{"compound": "In2AsSb", "space_group": "P3m1", "method": "PET-OMat-S+D3(BJ) (machine-learned potential)", "average volume per atom [Å³ per atom]": 31.8}
{"compound": "Al₃Cu", "space_group": "P4/mmm, #123", "method": "EAM (force field)", "average volume per atom [Å³ per atom]": 15.5}
{"compound": "TiV₂HfO₈", "space_group": "Pm, #6", "method": "PBEsol", "average volume per atom [Å³ per atom]": 16.6}
{"compound": "Mo₂TaN₃", "space_group": "R32, #155", "method": "RPBE", "average volume per atom [Å³ per atom]": 10.5}
{"compound": "Hg₂Mg₂SeS₃", "space_group": "Fmm2, #42", "method": "PBEsol", "average volume per atom [Å³ per atom]": 24.8}
{"compound": "CoMnB", "space_group": "Fmmm, #69", "method": "PET-OMat-S (machine-learned potential)", "average volume per atom [Å³ per atom]": 8.8}
{"compound": "NiPdGe₂", "space_group": "Pmm2, #25", "method": "PBE", "average volume per atom [Å³ per atom]": 14.9}
{"compound": "ZnCdTeSe", "space_group": "Pmm2, #25", "method": "MACE-MPA-0+D3(BJ) (machine-learned potential)", "average volume per atom [Å³ per atom]": 28.6}
{"compound": "AlSrGeH", "space_group": "P3m1, #156", "method": "PET-OMAD-S (machine-learned potential)", "average volume per atom [Å³ per atom]": 18.7}
{"compound": "ZrHfCN", "space_group": "P3m1, #156", "method": "PET-MAD-S 1.6 (machine-learned potential)", "average volume per atom [Å³ per atom]": 12.3}
{"compound": "GaInN₂", "space_group": "R3̄m, #166", "method": "PBE", "average volume per atom [Å³ per atom]": 11.4}
{"compound": "SnBaGe₂", "space_group": "Cmcm, #63", "method": "LDA", "average volume per atom [Å³ per atom]": 25.7}